Computed values

LDA run on monoclinic NiAl2 [C2/m], (100) face, thickness t = 12.8 Å finished: electron work function = 4.49 eV
r²SCAN+SOC run on Nb2B3 [Cmcm], (001) surface, 7.8 Å film finished: near-Fermi-level density of states (DOS, window half-width ≈ 0.2 eV) = 0.263 states/eV per atom
r²SCAN+SOC run on HfPd8Al2 [Immm], (010) surface, 10.3 Å film (remark: doubtful: it includes the strain energy of another functional's geometry) finished: γ_surf = 1.93 J m⁻²
r²SCAN+D3(BJ) run on K2NiF4-type Sr2RuO4, P dopant on a Ru site, site fraction 1/5 (remark: doubtful: the average over energy may be far from the value at the Fermi level itself, and can even change the other way) finished: near-Fermi-level density of states (DOS, window half-width ≈ 0.4 eV) = 0.355 states/eV per atom
r2SCAN run on rhombohedral Ru2PtNiAl4 [R-3m], (11-20) face, thickness t = 8.4 Å finished: γ_surf = 2.00 J m⁻²
MS-PBEl run on triclinic Pb4AsI5 [P-1], neutral Pb-on-I antisite defect (site 1 of 3), 30-atom supercell (remark: doubtful: the moment doesn't fit the electron count, so bands are partly filled on this k-mesh) finished: total spin magnetic moment of the cell = 0.500 μB, largest atomic spin magnetic moment = 0.139 μB
PBEsol run on monoclinic FeCo2NiB4 [Pm], Al dopant on a B site (site 3 of 4), site fraction 1/16 finished: substitution energy E_sub = 2.32 eV
r²SCAN+SOC run on hexagonal SrPtGa [P63/mmc], Hg dopant on a Ga site, site fraction 1/8 finished: near-Fermi-level density of states (DOS, window half-width ≈ 0.4 eV) = 0.525 states/eV per atom